First-principles data

crystal, symmetry, functional, calculated direct–fundamental bandgap difference (TASK) [eV]
hexagonal tungsten molybdenum sulfide (WMoS₄), "P6̄m2, #187", TASK, 0.60